Computed values

## LiNbRhGa (F-43m)
MS-B86bl results
hole effective mass (harmonic mean over directions): 0.276 m_e

## ordered MgAs$_{0.5}$P$_{1.5}$ (C2)
rVV10 results
hole effective mass (harmonic mean over directions): 0.310 m_e